Simulation summary

crystal, system, method, remark, result
HF-mediated Si–N bond cleavage in the SiF3-NHSiH3 cluster model of SiN_x in water, "1 extra explicit H2O, etchant concentration 1 mol/L, stepwise via adduct", DLPNO-CCSD(T)/CBS//B3LYP-D4 plus ωB97M-V/SMD solvation, this method missed its lab check, Gibbs free energy change for forming the third intermediate (adduct) from the isolated reactants at 25 °C -35.4 kJ mol⁻¹; ΔG of the product complex vs. separated reactants (25 °C) -57.7 kJ mol⁻¹
"aqueous cleavage of the Si-Si bond of SiF2-Si on an edge of a ten-atom silicon cage capped with H, as on a (100) face (a cluster model of silicon), by water (helped by NH3)", "microsolvated by 3 extra waters, 1 mol/L etchant, associative route", r²SCAN-D4/SMD//B3LYP-D4, this method missed its lab check, "Gibbs energy at 25 °C of the third reaction intermediate (bond broken, new group bonded to the center) minus that of the separated reactants -8.3 kJ mol⁻¹; ΔG‡ of TS4 (H transfer) measured from the separated reactants at 25 °C -11.1 kJ mol⁻¹; ΔG of the product complex vs. separated reactants (25 °C) -94.2 kJ mol⁻¹"
aqueous Si–N hydrolysis of the SiF3-N(SiH3)2 cluster model of SiN_x with water as the attacking species, "associative pathway in pure water, 2 extra explicit H2O", r²SCAN-D4/SMD//B3LYP-D4, this method missed its lab check, Gibbs free energy change for forming the third intermediate (adduct) from the isolated reactants at 25 °C 4.8 kJ mol⁻¹; free energy of TS4 (2 hydrogen transfers) relative to the isolated reactants at 25 °C 23.7 kJ mol⁻¹; Gibbs free energy of the fourth intermediate (adduct) relative to the separated reactants at 25 °C 2.5 kJ mol⁻¹; Gibbs free energy at 25 °C of the fifth transition structure (breaking Si–N bond) referenced to the infinitely separated reactants 4.6 kJ mol⁻¹; ΔG of the product complex vs. separated reactants (25 °C) -25.3 kJ mol⁻¹
Hf-O bond scission by aqueous HF2⁻ in Hf(OSiH3)2(OH)-OSiH3 (a model cluster for Hf silicate), "microsolvated by 3 extra waters, 1 mol/L etchant, metal binds the entering ligand first", r²SCAN-D4/SMD//B3LYP-D4, "this method missed its lab check; includes the metal's uptake of water; the metal may hold too few waters; forms with a further bridge, which can be much lower, were left out", "relative Gibbs energy of IM3 (bond unbroken, new non-aqua ligand on the metal center, separated reactants = 0, 25 °C) -87.8 kJ mol⁻¹; G_rel of the 4th TS (Hf–O bond-breaking step, 25 °C, separated reactants as reference) -51.1 kJ mol⁻¹; ΔG of the product complex vs. separated reactants (25 °C) -94.2 kJ mol⁻¹"
H3O⁺-mediated Si–N hydrolysis in the SiN_x cluster model Si(NHSiH3)2F-NHSiH3 in aqueous acid, "microsolvated by 3 extra waters, 1 mol/L etchant, associative route", PBE0-D3(BJ)/SMD//B3LYP-D4, this method missed its lab check, Gibbs free energy change for forming the third intermediate (adduct) from the isolated reactants at 25 °C 31.3 kJ mol⁻¹; Gibbs free energy of the fourth intermediate (adduct) relative to the separated reactants at 25 °C 9.9 kJ mol⁻¹
the aqueous cleavage of the Si-O bond of SiF3-OAl(OH)2(H2O) (a cluster model of a silicate of Al) by F⁻, "3 further explicit waters, etchant at 1 mol/L, associative path", ωB97M-V/C-PCM//B3LYP-D4, "this method missed its lab check; includes the metal's uptake of water; the metal may hold too few waters; forms with a further bridge, which can be much lower, were left out", Gibbs free energy change for forming the third intermediate (adduct) from the isolated reactants at 25 °C -46.1 kJ mol⁻¹; Gibbs free energy of the fourth intermediate (adduct) relative to the separated reactants at 25 °C -35.3 kJ mol⁻¹; Gibbs free energy at 25 °C of the fifth transition structure (breaking Si–O bond) referenced to the infinitely separated reactants -14.5 kJ mol⁻¹; ΔG of the product complex vs. separated reactants (25 °C) -30.1 kJ mol⁻¹
the aqueous cleavage of the Zr-O bond of Zr(OH)3-OZr(OH)3 (a cluster model of ZrO2) by HF, "6 further explicit waters, etchant at 1 mol/L, a path on which the metal first binds the new group", ωB97M-V/C-PCM//B3LYP-D4, "this method missed its lab check; includes the metal's uptake of water; the metal may hold too few waters; forms with a further bridge, which can be much lower, were left out", "relative Gibbs energy of IM3 (bond unbroken, new non-aqua ligand on the metal center, separated reactants = 0, 25 °C) -132.6 kJ mol⁻¹; ΔG of the product complex vs. separated reactants (25 °C) -169.0 kJ mol⁻¹"
"attack of the HO2⁻ anion on the Si-N bond of the silicon nitride model cluster Si(NH2)2F-N(SiH3)2 in aqueous solution, cleaving it with the O-O bond of the anion preserved", "microsolvated by 3 extra waters, 1 mol/L etchant, associative route", ωB97M-V/SMD//B3LYP-D4, this method missed its lab check, "Gibbs free energy change for forming the third intermediate (adduct) from the isolated reactants at 25 °C -35.4 kJ mol⁻¹; ΔG‡ of TS4 (H transfer) measured from the separated reactants at 25 °C -13.7 kJ mol⁻¹; Gibbs free energy of the fourth intermediate (adduct) relative to the separated reactants at 25 °C -14.1 kJ mol⁻¹; relative free energy of transition state 5 from the separated reactants, Si–N dissociation and H transfer, 25 °C 40.9 kJ mol⁻¹; ΔG of the product complex vs. separated reactants (25 °C) -30.0 kJ mol⁻¹"